DFT results

Ta4N5 in I4/m, compare: mixture by RPBE against the same mixture relaxed again → energy above the competing-phase mixture (RPBE) 42 meV/atom
trigonal MnZnN₂ in P3m1, compare: mixture by RPBE against the same mixture relaxed again → energy above the competing-phase mixture (RPBE) 57 meV/atom
HfCo2B2 in I4/mmm, compare: mixture by RPBE against the same mixture relaxed again → energy above the competing-phase mixture (RPBE) -60 meV/atom
Sc9V6C14 in C2/m, compare: mixture by RPBE against the same mixture relaxed again → energy above the competing-phase mixture (RPBE) 7 meV/atom